Computed values

LiZnP (space group P63mc) / B3LYP / calculated minimum direct band gap 2.470 eV
Y3AuNiCuAl3 (space group P-6) / PBEsol (remark: without LO-TO splitting) / highest phonon wavenumber at q = 0 (without LO–TO splitting) 295 cm⁻¹